## atomic O adsorbed on α-cristobalite SiO2(101) with 2.4 OSiMe3 and 2.4 OH per nm², coverage 0.61 per nm², reacted: CH3O (with CH3 from the surface, on Si)
ωB97M-V//r2SCAN+rVV10 results
remark: not checked against measurements; one of several forms of this termination; other products may be lower
reactive adsorption energy from the gas (negative if exothermic): -5.60 eV

## Si₂H₆ on a Si(100)-(2×1) slab whose dimer atoms each carry one Cl, coverage 0.85 per nm², reacted: split into SiH3Cl (with Cl from the surface, unbound) and SiH3 (on Si), 1 Si-Si bond opened
HSE06-D3//r2SCAN+rVV10 results
remark: not checked against measurements; other products may be lower
reactive adsorption energy from the gas (negative if exothermic): -0.62 eV